DD-PBE0 run on amorphous In-Ga-Zn oxide (In:Ga:Zn = 1:2:1) (remark: a learned potential made the glass) finished: optical dielectric constant = 3.48
r2SCAN on r2SCAN+rVV10 geometries run on fluorinated β-Ga2O3(010), with 2.9 terminal F and 8.7 bridging F per nm² (remark: the surface is metastable, as it has a lower form) finished: ε_∞,zz at the centre of a thin slab (z along the slab normal) = 3.7